DFT results

## Al2Cu2Se3Te [Pm]
rev-vdW-DF2 results
calculated density: 4.751 g/cm³
average nearest-neighbor distance: 2.423 Å
lattice constant a: 6.807 Å
unit-cell edge length b: 3.840 Å
unit-cell edge length c: 7.333 Å
conventional unit cell angle β: 95.83 deg